Q: What does ωB97X-D3(BJ) give for gaseous SnH2(tBu)⁺ (singlet, cation of: (tert-butyl)dihydridotin)?
A: The zero-point vibrational energy (ZPVE) is 3.652 eV.

Task: estimate the DFT-PBEsol result for RhP3 (space group Im-3) (r2SCAN structure) (remark: its Fermi surface is small, so slight doping could change this greatly).
Answer: Fermi velocity averaged over the Fermi surface 3.75 ×10⁵ m/s

Q: What does PBE0-D3(BJ)/SMD//B3LYP-D4 give for Si-Si bond cleavage in Si(SiH$_{3}$)$_{2}$(OH)-SiH$_{3}$ (a cluster model of silicon) by F⁻ in aqueous solution (microsolvated by 4 extra waters, 1 mol/L etchant, associative route) (remark: this method missed its lab check)?
A: The Gibbs free energy of association of the separated reactants into the reactant complex at 25 °C is 14.1 kJ mol⁻¹, the Gibbs free energy of the first transition state (Si-F bond formation) relative to the separated reactants at 25 °C is 53.4 kJ mol⁻¹, the Gibbs energy of the addition intermediate at 25 °C measured from the isolated reactants is 33.9 kJ mol⁻¹, the G$_{TS2}$ − ΣG(isolated reactants) at 25 °C (cleavage of the Si–Si bond and transfer of H) is 73.9 kJ mol⁻¹ and the Gibbs free energy of the product complex relative to the separated reactants at 25 °C is -41.7 kJ mol⁻¹.

Q: What does DFT (r2SCAN) give for the C vacancy at the Si core of the basal 30° Shockley partial in SiC (space group P6$_{3}$mc) (4H polytype, Burgers vector 1/3⟨1-100⟩, line along ⟨11-20⟩, glide plane (0001), core structure: glide set, with its core atoms paired along the line, one defect per 12.3 Å of line) (remark: this method missed its lab check in Si)?
A: The defect–dislocation interaction energy, attraction counted as positive, Fermi energy 0.44 eV above the valence band edge is 1.11 eV and the defect–dislocation interaction energy, attraction counted as positive, Fermi energy 2.44 eV above the valence band edge is 2.23 eV.

Task: estimate the ωB97M(2)//PBE0-D3(BJ) result for the gas-phase reaction GeH3(OMe) → GeH4 + HCHO (remark: not checked against measurements).
Answer: reaction enthalpy at 298 K 102.5 kJ mol⁻¹

Task: estimate the RPBE on r2SCAN geometries result for Ni diffusion via vacancies in HfN (space group Fm-3m) (substitutional on the N site, paired with V_N) (remark: not checked against measurements; activation energies built on it missed their lab check).
Answer: migration energy for three-dimensional diffusion 3.06 eV and highest saddle-point energy for solute jumps, relative to the most stable solute–vacancy pair 3.06 eV

Task: estimate the r2SCAN with a full core hole result for the O atom (of those within 4 Å) whose 1s level changes most at an O vacancy (charge +2) in low-density a-InGaZnO$_{4}$ model with ρ = 4.75 g·cm⁻³ (remark: such values missed their lab check; a learned potential made the glass; some sites include a lasting rearrangement of the glass).
Answer: centre of gravity of the oxygen K-edge X-ray absorption from 528 to 548 eV, with 1 eV broadening and the energy scale set by the measured ZnO peak, largest of 15 site values 538.84 eV, O K-edge centroid scatter (1σ, 15 sites) 0.23 eV, O K-edge onset shift relative to the same atom without the defect, averaged over 15 sites -0.12 eV, change in onset energy of an atom's O K-edge absorption on introducing the defect, lowest of 15 sites -1.16 eV, O K-edge absorption onset shift relative to the same atom without the defect, maximum over 15 sites 0.81 eV and 1σ dispersion of the change in onset position of the oxygen K absorption edge over 15 sites 0.52 eV

Task: estimate the PBE0-D3(BJ)//ωB97X-D3(BJ) result for gaseous NiCl2(AsH3) (name: (arsine)dichloronickel) (remark: the singlet is spin-contaminated, so the true gap may differ much).
Answer: E(singlet) − E(triplet) 0.38 eV

Q: What does ωB97M-V/SMD//B3LYP-D4 with no outer waters give for the aqueous conversion of [In(OH)2(H2O)4]⁺ (octahedral, singlet) to [In(OH)2(H2O)5]⁺ (pentagonal bipyramidal, singlet) (balanced with H2O(l)) (remark: not checked against measurements)?
A: The ΔG°(25 °C) is 13.1 kJ mol⁻¹.

Task: estimate the PBEsol with a finer k-mesh on r2SCAN+rVV10 geometries result for a shorted capacitor of wurtzite AlN (0001) between Ir(001) electrodes (8 cation planes thick, fcc Ir strained to fit the film, abrupt single-domain model) (remark: the same calculation in HSE06 missed its lab check).
Answer: electron SBH at the interface on the tail side of the polarization vector 2.61 eV, Φ$_{n}$ (P pointing toward the interface) 3.11 eV, hole Schottky barrier height with polarization pointing away from the interface 1.63 eV and hole Schottky barrier height with polarization pointing toward the interface 1.13 eV

Task: estimate the rev-vdW-DF2//r2SCAN+rVV10 result for the etch step CCl4(g) → CCl3 (near the surface, with no covalent bond to it) + Cl (on 1 Hf), where the CCl3 is held as a cation (CCl4 breaking its C-Cl bond) on HfO$_{2}$(-111) (monoclinic phase, bare surface) (1.31 nm² supercell) (remark: not checked against measurements).
Answer: energy of adsorption before the reaction step (negative if bound) -0.66 eV and E(product) − E(separated reactants) 0.20 eV

Task: estimate the transition-state theory on rev-vdW-DF2//r2SCAN+rVV10 result for the reaction Ru(EtCp)(dmpd) → Ru(dmpd)* + EtCp* (Ru(EtCp)(dmpd) = (2,4-dimethylpentadienyl)(ethylcyclopentadienyl)ruthenium) at a full inhibitor layer of butanethiol (bound by BuSH → C4H9S* + ½ H2; 5.6 per nm²), less one molecule per cell, on clean (100)-oriented TiN surface (lateral cell area 1.78 nm², under 10 Pa of gas) (remark: not checked against measurements; from a constrained structure, not a true saddle; its electronic state is in doubt; the reference layer relaxed to a lower form; with estimated vibrations).
Answer: base-10 logarithm of the unimolecular rate constant from the adsorbed state in s⁻¹ at 250 °C -49.6

Task: estimate the rev-vdW-DF2 result for CH$_{3}$C(CH$_{3}$)N* dissociation to CH$_{3}$C(CH$_{2}$)N* + H* over ε-TaN(10-11) with N termination (remark: this method missed its lab check).
Answer: forward activation barrier from the adsorbed reactant 0.66 eV

Task: estimate the r2SCAN ΔSCF on r2SCAN+rVV10 geometries result for a Si atom (bonded to H and 3 Cl, and to Si of the surface) of intact adsorbed SiHCl3 on bare NiSi(010), in the setting Pnma, whose b is the shortest axis (coverage 0.89 per nm²) (remark: its lab check passed, but had no case like this; the thin slab distorts; the surface is metastable, as it has a lower form; at best metastable, as a reacted form is lower).
Answer: Si 2p3/2 core-level binding energy (CLBE, Fermi-level reference, aligned to one measured peak) 101.29 eV, ΔBE(Si 2p3/2) vs. the substrate peak 1.72 eV, Si 2p3/2 XPS shift due to initial-state effects, measured from the substrate's own peak 1.48 eV and relaxation contribution to the Si 2p3/2 chemical shift with respect to the substrate peak 0.24 eV

Q: What does hybrid DFT (HSE06) give for the H interstitial in zinc-blende ZnSe (space group F-43m) (most favourable atomic arrangement for each defect charge) (remark: not checked against measurements)?
A: The formation enthalpy change ΔH$_{f}$ of the defect (q = +1, E$_{F}$ = E$_{VBM}$) at -1.5% hydrostatic volumetric strain is 94 meV, the formation enthalpy change ΔH$_{f}$ of the defect (q = +1, E$_{F}$ = E$_{VBM}$) at +1.5% hydrostatic volumetric strain is -92 meV, the change in defect formation energy at +2% biaxial strain in the (001) plane, most favorable orientation, charge state +1, Fermi level at the VBM is -19 meV, the ΔE$_{form}$ (-1% strain, uniaxial stress ∥ [110], q = +1, E$_{F}$ at VBM, most stable orientation) is 62 meV and the ΔE$_{form}$ (+1% strain, uniaxial stress ∥ [110], q = +1, E$_{F}$ at VBM, most stable orientation) is -13 meV.

Task: estimate the HSE06 on r2SCAN geometries result for a Ga atom (bonded to 4 O; 2.58 Å from the defect) at an O vacancy (charge +2; the missing O was bonded to 1 In and 2 Ga; nearest metals Ga at 2.6 Å, In at 2.7 Å, Ga at 2.8 Å, Zn at 3.3 Å and Ga at 3.3 Å) in amorphous oxide with a metal composition of In:Ga:Zn = 2:1:2 (remark: such values missed their lab check; a learned potential made the glass).
Answer: ⁷¹Ga QCC (C_Q) 39.8 MHz